Simulation summary

According to r²SCAN, hexagonal zirconium diboride (P6/mmm, #191) (AlB2 structure, under uniaxial tensile stress along [10-10]) has a shortest B-B distance (among the unstrained crystal's neighbours, at the highest stress) of 1.79 Å, a longest B-B distance (among the unstrained crystal's neighbours, at the highest stress) of 2.16 Å, a shortest Zr-B distance (among the unstrained crystal's neighbours, at the highest stress) of 2.57 Å and a longest Zr-B distance (among the unstrained crystal's neighbours, at the highest stress) of 2.60 Å.